Computed values

La on a Hf site at the (101) twin boundary of monoclinic HfO2, substituting for Hf 3.4 Å from the boundary plane, charge -1, one solute atom per 0.82 nm²; DFT-r2SCAN (remark: not checked against measurements; no finite-size charge correction); segregation energy from a substitutional site in bulk HfO2 (negative if bound): -0.79 eV